We ran DFT (r2SCAN) on a neutral Sb vacancy in Nb3Sb (space group Pm-3n) (32-atom cell) and found that its mean outward shift of the defect site's first shell of neighbours is -0.018 Å and its largest shift of a host atom is 0.021 Å.

When ZnIrLa(001) surface (space group Pnma) (12.3 Å thick) is calculated with HSE03, the density of states within about 0.2 eV of the Fermi level is 0.420 states/eV per atom.

We ran DFT (PBEsol) on Ga_Cu (site 3 of 3) in ZnCu5Pt2 (space group Pbam) (1 out of 20) and found that its lattice constant a is 5.242 Å, its lattice constant b is 10.48 Å, its lattice constant c is 3.664 Å, its mean distance from the doped site to its 12 nearest neighbours is 2.627 Å and its change in volume per atom is 0.618 %.

When IrHf2Si2 (space group P4/mbm) is calculated with DFT (r2SCAN), the lattice constant a is 6.224 Å, the lattice constant c is 4.159 Å, the density is 12.48 g/cm³, the mean distance to the nearest neighbour is 2.515 Å and the mean distance from Ir to its 4 nearest neighbours is 2.423 Å.

When Ta2S3 (space group P6322) is calculated with DFT (r2SCAN), the lattice constant a is 5.736 Å and the lattice constant c is 12.57 Å.

When P_B in hR24-tungsten triboride (1 out of 24) is calculated with rMS-RPBEl, the density of states within about 0.4 eV of the Fermi level is 0.164 states/eV per atom.

When MoZrN2 (space group Pnma) is calculated with DFT (LDA), the density of states within about 0.4 eV of the Fermi level is 0.316 states/eV per atom.

We ran SevenNet-l3i5+D3(BJ) (machine-learned potential) on a neutral O vacancy (site 2 of 3) in SrCaGa4O8 (space group Imm2) (28-atom cell, from the pure elements) and found that its formation energy is 3.9 eV.

We ran hybrid DFT (HSE06) on a (10-10)-cut slab of cesium bromide (roughly 13 Å in thickness, outermost Cs sites occupied by Tl) and found that its theoretical band gap is 4.3 eV.

When an atomically thin sheet of Zr6PS9Te2 (intermediate pair configuration) is calculated with DFT (r2SCAN), the ionization potential is 6.1 eV.

We ran SevenNet-0 (machine-learned potential) on ZrRb2Br5Cl (space group I4mm) and found that its volume is 36 Å³ per atom.

When Sn3GeTe4 (space group Amm2) is calculated with rVV10 (remark: doubtful: it relaxed to a cell whose proportions differ from the given one's by over 8%), the volume is 33 Å³ per atom.

When LaYIrGa (space group Amm2) is calculated with optB86b-vdW (remark: doubtful: it includes the strain energy of another functional's geometry), the formation energy is -0.7 eV per atom.

When perovskite calcium metaplumbate(100) surface (8.9 Å thick) is calculated with hybrid DFT (HSE06), the theoretical smallest direct gap is 1.818 eV.

When Hg substituting for Ga (site 1 of 3) in Sr2Au3CuGa4 (space group C222) (1 in 12) is calculated with r²SCAN+SOC, the density of states within about 0.4 eV of the Fermi level is 0.412 states/eV per atom.

We ran hybrid DFT (HSE06) on a neutral Cu vacancy in MgCu4Zn3 (space group P4/mmm) (32-atom cell, from the pure elements) (remark: doubtful: it includes the strain energy of another functional's geometry) and found that its formation energy is 0.4 eV.